Computed values

Within an optimally tuned hybrid with spin-orbit coupling, TiGeO4 (P-42_1m) is found to have a theoretical band gap of 3.6 eV. Within r2SCAN meta-GGA, Pu2BeSi3 (Fmmm) is found to have a theoretical band gap of 0.0 eV. Within HSE06+D3, InSbO4 (Cmmm) is found to have a theoretical band gap of 2.8 eV. K2ZrTe3 (P2_1/m) was studied in HSE06 hybrid DFT, where its theoretical band gap equals 1.3 eV. Mg2In2Te5 (P-3m1) was studied in HSE06 hybrid DFT, where its theoretical band gap equals 1.1 eV. Within G0W0 with spin-orbit coupling, beta-Ga2Se3 is found to have a theoretical band gap of 2.4 eV. Experiment gives Ga2Se3 (Cc) a band gap of 1.96 eV (β, 300 K, indirect, electroabsorption). Within HSE06 hybrid DFT, NaAg3Ta12O32 (P222) is found to have a theoretical band gap of 3.8 eV. Within HSE06 hybrid DFT, Ca4SiP4 (P-43n) is found to have a theoretical band gap of 1.9 eV.